Calculations on an O atom (neighbours In at 2.05 Å (which has 6 O), In at 2.14 Å (5 O), In at 2.17 Å (4 O); 2.58 Å from the defect) at an O vacancy holding two H (charge 0; as two H on metals; the missing O was bonded to 2 In and 2 Zn; nearest metals In at 2.2 Å, In at 2.2 Å, Zn at 2.6 Å, Zn at 3.1 Å and In at 3.7 Å) in amorphous indium gallium zinc oxide with an atomic ratio of In:Ga:Zn = 2:1:2 with LAK ΔSCF on r²SCAN geometries (remark: not checked against measurements; a learned potential made the glass) yield a ΔEB(O 1s) with respect to the pristine-film O average of -0.78 eV.